Simulation summary

compound; space group; system; theory; remark; result
monoclinic In4Ga2P5As; Cm, monoclinic; Se_P defect (site 2 of 5), 1 in every 15 substituted; HSE06 hybrid DFT; doubtful; energy of substitution 0.6 eV
hexagonal RuCo3 (11-20); P-6m2, hexagonal; 5.1 Å thick film; r2SCAN meta-GGA; -; calculated band-gap energy 0.0 eV
hexagonal Be3N2 (10-10); P6_3/mmc, hexagonal; 4.9 Å thick film; HSE06 hybrid DFT; -; ionization potential (IP) 5.8 eV
tetragonal Cs2WClBr5; I4mm, tetragonal; neutral W_i defect, 36 atoms/cell; optPBE-vdW; -; electronic DOS in a window of about ±0.4 eV centered on the Fermi energy 0.755 states/eV per atom